Simulation summary

1. amorphous Ge47Si17Te36: r2SCAN+rVV10 (remark: a learned potential made the glass) density 4.982 g/cm³, Young's modulus 41.4 GPa, mean coordination 3.30, mean bond length 2.548 Å, formation energy 0.103 eV/atom
2. amorphous Si0.49Sr0.27B0.24O1.61: r²SCAN (remark: a learned potential made the glass) static dielectric constant 6.87
3. amorphous Al0.87Ti0.13O1.565: r2SCAN with HSE06's shift (remark: a learned potential made the glass) calculated Tauc gap 4.12 eV, refractive index at 633 nm 1.779
4. amorphous Zn0.57Sn0.43O1.43: r2SCAN with HSE06's shift (remark: a learned potential made the glass) refractive index at 633 nm 2.074
5. amorphous Ga43Ge30Zn27 oxide: r²SCAN (remark: a learned potential made the glass) static dielectric constant 11.2
6. amorphous Si80Y20 oxide: r2SCAN+rVV10 (remark: a learned potential made the glass) density 2.934 g/cm³, Young's modulus 68.8 GPa, mean coordination of the cations 4.42, mean bond length 1.815 Å, formation energy -3.13 eV/atom
7. amorphous Si81Ti19 oxide: r2SCAN+rVV10 (remark: a learned potential made the glass) density 2.448 g/cm³, Young's modulus 63.3 GPa, mean coordination of the cations 4.08, mean bond length 1.664 Å, formation energy -3.02 eV/atom
8. amorphous As40Ge15Te45: r2SCAN with HSE06's shift (remark: a learned potential made the glass; this method failed a lab check: Tauc gap, between like materials) calculated Tauc gap 0.705 eV
9. amorphous Hf0.64Mg0.19Nb0.1Al0.07O1.825: r2SCAN with HSE06's shift (remark: a learned potential made the glass) calculated Tauc gap 4.57 eV, refractive index at 633 nm 2.053
10. amorphous As31Ge27Te42: r²SCAN (remark: a learned potential made the glass) static dielectric constant 19.2
11. amorphous Zn42Ga30Sn14W14 oxide: r2SCAN with HSE06's shift (remark: a learned potential made the glass) calculated Tauc gap 3.46 eV, refractive index at 633 nm 1.966
12. amorphous La0.29Pb0.14Te0.57O1.715: r2SCAN+rVV10 (remark: a learned potential made the glass) density 5.964 g/cm³, Young's modulus 42.9 GPa, mean coordination of the cations 5.07, mean bond length 2.274 Å, formation energy -1.92 eV/atom